First-principles data

Co2RhNiP2 (P-62m), at 15 GPa
functional: DFT-PBE
relative volume change: -6.258 %

hexagonal LaCl<sub>3</sub>, under 4 GPa
functional: DFT (r2SCAN)
relative volume change: -8.813 %

D022 TaAl<sub>3</sub>, under 16 GPa
functional: DFT-PBEsol
relative volume change: -9.062 %

Al2PAs (P3m1), at 0.5 GPa
functional: DFT-PBE
relative volume change: -0.659 %

IrCuAl<sub>6</sub> (P-6m2), under 10 GPa
functional: DFT-PBE
relative volume change: -7.123 %

Pb<sub>2</sub>TiSnO<sub>6</sub> (P4/mmm), under 10 GPa
functional: DFT-PBEsol
relative volume change: -4.955 %

WMoCo<sub>6</sub> (P-6m2), under 15 GPa
functional: DFT-PBE
relative volume change: -4.855 %

WSSe (R3m), under 3 GPa
functional: PBE+D3(BJ)
relative volume change: -4.600 %

MnMo<sub>3</sub>P<sub>4</sub> (P-6m2), under 5 GPa
functional: DFT-PBEsol
relative volume change: -2.154 %

TaPtGe (P4/nmm), at 6 GPa
functional: DFT (r2SCAN)
relative volume change: -3.488 %

LaPdCu4 (R3m), at 9 GPa
functional: DFT-PBEsol
relative volume change: -6.511 %

Cu2SSe (P-6m2), at 3 GPa
functional: DFT-PBE
relative volume change: -3.809 %